[HSE] SnGeRhVTe6, 2D sheet: net magnetic moment = 0.20 μB per atom
[SevenNet-l3i5 (machine-learned potential)] Ni2ZrTiO6 (R3): shear modulus (Hill average) = 60.72 GPa, Young's modulus (Hill average) = 162.0 GPa, elastic constant C11 = 277.5 GPa, elastic constant C12 = 157.5 GPa, elastic constant C13 = 105.9 GPa, elastic constant C33 = 206.1 GPa
[DFT-LDA] Mo2S2SeTe (P3m1, trigonal), +1% (0001) biaxial strain, out-of-plane dimension fixed: theoretical smallest direct gap = 1.208 eV
[GGA-PBEsol] Ge7Sn (Amm2): volume = 24.3 Å³ per atom